DFT results

clean (100)-oriented TiN surface, tricarbonyl(1,3-cyclohexadiene)ruthenium adsorbed on a full inhibitor layer of ethanol (bound by EtOH → C2H5O* + ½ H2; 6.7 per nm²), 1.78 nm² supercell, gas pressure 10 Pa | transition-state theory on r2SCAN+rVV10 (remark: not checked against measurements; its electronic state is in doubt; with estimated vibrations) | log₁₀ of the equilibrium fractional surface coverage of the undissociated molecule at 250 °C, reactions excluded: -10.4
bare (110) face of tungsten, H2 adsorbed on a full inhibitor layer of benzenethiol (bound by PhSH → C6H5S* + ½ H2; 2.0 per nm²), 1.48 nm² supercell, gas pressure 10 Pa | transition-state theory on r2SCAN+rVV10 (remark: this method missed its lab check on layers' densities and losses) | log₁₀ of the equilibrium fractional surface coverage of the undissociated molecule at 250 °C, reactions excluded: -7.4
bare Ru(0001), tris(acetylacetonato)ruthenium adsorbed on a full inhibitor layer of bis(dimethylamino)dimethylsilane (bound by SiMe2(NMe2)2 → SiC6H17N2* + ½ H2; 1.9 per nm²), 1.57 nm² cell, gas at 10 Pa | transition-state theory on rev-vdW-DF2//r2SCAN+rVV10 (remark: not checked against measurements; with estimated vibrations) | log₁₀ of the equilibrium fractional surface coverage of the undissociated molecule at 250 °C, reactions excluded: -7.5
amorphous Al2O3 with 7.2 OH per nm², MoCl5 adsorbed on a full inhibitor layer of benzoic acid (bound by PhCOOH + OH* → C7H5O2* + H2O; 4.5 per nm²), 1.11 nm² cell, gas at 10 Pa | transition-state theory on HSE06-D3(BJ)//r2SCAN+rVV10 (remark: not checked against measurements; its electronic state is in doubt; one patch of a glass that a learned potential made; the slab has a lower form; with estimated vibrations) | log₁₀ of the equilibrium fractional surface coverage of the undissociated molecule at 400 °C, reactions excluded: -9.8
amorphous SiO<sub>2</sub> with 4.1 OH/nm², trimethylgallium adsorbed on a full inhibitor layer of (dimethylamino)trimethylsilane (bound by SiMe3(NMe2) + H* → SiC3H9* + C2H7N; 2.8 per nm²), 1.45 nm² supercell, gas pressure 10 Pa | transition-state theory on optB88-vdW//r2SCAN+rVV10 (remark: not checked against measurements; one patch of a glass that a learned potential made; the slab has a lower form; with estimated vibrations) | log₁₀ of the equilibrium fractional surface coverage of the undissociated molecule at 250 °C, reactions excluded: -6.2
amorphous WO<sub>3</sub> slab with 4.1 OH per nm², standing in for the native oxide on W, on which O-H* + MoO<sub>2</sub>Br<sub>2</sub> → O-MoO<sub>2</sub>Br* + HBr has taken place, H2 adsorbed, 1.46 nm² supercell, gas pressure 10 Pa | transition-state theory on ωB97M-V//r2SCAN+rVV10 (remark: not checked against measurements; one patch of a glass that a learned potential made) | log₁₀ of the equilibrium fractional surface coverage of the undissociated molecule at 250 °C, reactions excluded: -7.1
OH-covered wurtzite CoO(0001) (5.7 bridging OH/nm²) as a model for the native oxide on Co, dicarbonyl(cyclopentadienyl)(ethyl)ruthenium adsorbed, 1.40 nm² supercell, gas pressure 10 Pa | transition-state theory on optB88-vdW//r2SCAN+rVV10 (remark: not checked against measurements; this method nearly closes the oxide's gap) | log₁₀ of the equilibrium fractional surface coverage of the undissociated molecule at 250 °C, reactions excluded: -6.8
hydroxylated (0001) face of hexagonal La<sub>2</sub>O<sub>3</sub> at an areal OH density of 10.0 nm⁻², MoCl5 adsorbed, 1.20 nm² supercell, gas pressure 10 Pa | transition-state theory on rev-vdW-DF2//r2SCAN+rVV10 (remark: not checked against measurements; includes a rearrangement of the surface; the slab has a lower form; the surface has many forms, and lower ones may exist) | log₁₀ of the equilibrium fractional surface coverage of the undissociated molecule at 250 °C, reactions excluded: 0.0
amorphous TiO<sub>2</sub> with 4.1 OH/nm², TiCl4 adsorbed on a full inhibitor layer of acetylacetone (enol) (bound by Hacac + OH* → C5H7O2* + H2O; 2.0 per nm²), less one molecule per cell,, 1.46 nm² supercell, gas pressure 10 Pa | transition-state theory on rev-vdW-DF2//r2SCAN+rVV10 (remark: not checked against measurements; a better pose may have been missed; one patch of a glass that a learned potential made; with estimated vibrations) | log₁₀ of the equilibrium fractional surface coverage of the undissociated molecule at 250 °C, reactions excluded: -6.5
AlN(0001), with NH2 on three in four of the top Al atoms and NH3 on the rest, carrying the product of N-H* + Ru(acac)3 → N-Ru(acac)2* + Hacac, H2 adsorbed, 1.00 nm² supercell, gas pressure 10 Pa | transition-state theory on r2SCAN+rVV10 (remark: not checked against measurements; the polar slab has an unscreened field; the precursor's own reaction is doubtful) | log₁₀ of the equilibrium fractional surface coverage of the undissociated molecule at 250 °C, reactions excluded: -8.1
hydroxylated monoclinic ZrO2(-111), with 4.5 bridging OH per nm², carrying the product of Mo(C6H6)2 → Mo(C6H6)* + C6H6, H2 adsorbed, 1.33 nm² cell, gas at 10 Pa | transition-state theory on rev-vdW-DF2//r2SCAN+rVV10 (remark: not checked against measurements; the precursor's own reaction is doubtful) | log₁₀ of the equilibrium fractional surface coverage of the undissociated molecule at 250 °C, reactions excluded: -7.9
Ge(100) (2×1) reconstructed surface with every dimer atom capped by one H, HfCl4 adsorbed, 1.28 nm² supercell, gas pressure 10 Pa | transition-state theory on HSE06-D3(BJ)//r2SCAN+rVV10 (remark: not checked against measurements) | log₁₀ of the equilibrium fractional surface coverage of the undissociated molecule at 250 °C, reactions excluded: -5.6
amorphous HfO<sub>2</sub> with 6.7 OH/nm², tris(cyclopentadienyl)lanthanum adsorbed on a full inhibitor layer of aniline (bound by aniline + OH* → C6H6N* + H2O; 4.2 per nm²), less one molecule per cell,, 1.19 nm² supercell, gas pressure 10 Pa | transition-state theory on rev-vdW-DF2//r2SCAN+rVV10 (remark: not checked against measurements; one patch of a glass that a learned potential made; with estimated vibrations) | log₁₀ of the equilibrium fractional surface coverage of the undissociated molecule at 250 °C, reactions excluded: -7.1
bare (0001) face of cobalt, dicarbonyl(cyclopentadienyl)cobalt adsorbed on a full inhibitor layer of acetylacetone (enol) (bound by Hacac → C5H7O2* + ½ H2; 2.7 per nm²), 1.47 nm² supercell, gas pressure 10 Pa | transition-state theory on r2SCAN+rVV10 (remark: not checked against measurements; with estimated vibrations) | log₁₀ of the equilibrium fractional surface coverage of the undissociated molecule at 250 °C, reactions excluded: -8.6
Cu2O(100) with 5.6 bridging OH per nm² (a model of copper's native oxide), carrying the product of O-H* + Mo(MeCp)(CO)2(NO) → O-Mo(CO)2(NO)* + MeCpH, H2 adsorbed, 1.43 nm² cell, gas at 10 Pa | transition-state theory on r2SCAN+rVV10 (remark: not checked against measurements) | log₁₀ of the equilibrium fractional surface coverage of the undissociated molecule at 250 °C, reactions excluded: -10.1
Si<sub>0.5</sub>Ge<sub>0.5</sub>(100) with OH on the Si end and H on the Ge end of each dimer, placed on alternate sides of the row, MoO2Cl2 adsorbed, 1.22 nm² supercell, gas pressure 10 Pa | transition-state theory on r2SCAN+rVV10 (remark: not checked against measurements; a lower, reacted state exists; one random arrangement of the alloy) | log₁₀ of the equilibrium fractional surface coverage of the undissociated molecule at 250 °C, reactions excluded: -5.6
β-Si<sub>3</sub>N<sub>4</sub>(0001) (surface groups per nm²: 6.0 Si-H, 6.0 NH), MoCl5 adsorbed, 1.50 nm² supercell, gas pressure 10 Pa | transition-state theory on optB88-vdW//r2SCAN+rVV10 (remark: not checked against measurements; includes a rearrangement of the surface; the adsorbed molecule has a nearly broken bond) | log₁₀ of the equilibrium fractional surface coverage of the undissociated molecule at 250 °C, reactions excluded: -10.1
bare (111) face of copper, MoO2Cl2 adsorbed on a full inhibitor layer of acetic acid (bound by AcOH → C2H3O2* + ½ H2; 6.7 per nm²), less one molecule per cell,, 1.48 nm² supercell, gas pressure 10 Pa | transition-state theory on r2SCAN+rVV10 (remark: not checked against measurements; a small barrier may precede the bound state; the inhibitors move aside, over an unknown barrier; with estimated vibrations) | log₁₀ of the equilibrium fractional surface coverage of the undissociated molecule at 400 °C, reactions excluded: -0.6
bare (110) face of molybdenum, MoO2Cl2 adsorbed on a full inhibitor layer of phenylphosphonic acid (bound by PhPO3H2 → PC6H6O3* + ½ H2; 2.0 per nm²), 1.54 nm² supercell, gas pressure 10 Pa | transition-state theory on rev-vdW-DF2//r2SCAN+rVV10 (remark: not checked against measurements; with estimated vibrations) | log₁₀ of the equilibrium fractional surface coverage of the undissociated molecule at 400 °C, reactions excluded: -0.1
GaN(0001), with OH on three in four of the top Ga atoms and H2O on the rest, bis(ethylcyclopentadienyl)ruthenium adsorbed, 1.05 nm² cell, gas at 10 Pa | transition-state theory on ωB97M-V//r2SCAN+rVV10 (remark: not checked against measurements; the polar slab has an unscreened field; the slab has a lower form) | log₁₀ of the equilibrium fractional surface coverage of the undissociated molecule at 250 °C, reactions excluded: -6.1
CoSi<sub>2</sub>(111) (bare, Si-Co-Si termination), MoCl5 adsorbed on a full inhibitor layer of butanethiol (bound by BuSH → C4H9S* + H*; 3.6 per nm²), less one molecule per cell,, 1.10 nm² supercell, gas pressure 10 Pa | transition-state theory on r2SCAN+rVV10 (remark: not checked against measurements; with estimated vibrations) | log₁₀ of the equilibrium fractional surface coverage of the undissociated molecule at 400 °C, reactions excluded: 0.0
amorphous MoO<sub>3</sub> with 4.1 OH/nm² (model of the native oxide on Mo), tricarbonyl(trimethylenemethane)ruthenium adsorbed on a full inhibitor layer of aniline (bound by aniline + OH* → C6H6N* + H2O; 2.7 per nm²), less one molecule per cell,, 1.46 nm² supercell, gas pressure 10 Pa | transition-state theory on r2SCAN+rVV10 (remark: not checked against measurements; one patch of a glass that a learned potential made; with estimated vibrations) | log₁₀ of the equilibrium fractional surface coverage of the undissociated molecule at 250 °C, reactions excluded: -4.9